Simulation summary

Within rev-vdW-DF2, CC(O)CO adsorbed on Ir(100) is found to have a shortest adsorbate-to-substrate C–Ir bond distance of 2.06 Å, a maximum C-C bond length within the adsorbate of 1.61 Å and a longest carbon-oxygen bond length in the adsorbate of 1.20 Å.